{"compound": "SrCdCu2As2", "space_group": "P-3m1, No. 164", "method": "PBEsol+SOC", "density of states within about 0.2 eV of the Fermi level [states/eV per atom]": 0.135}
{"compound": "L12 MgAl3", "method": "DFT (PBEsol)", "remark": "doubtful", "mean Fermi velocity [10⁵ m/s]": 12.77}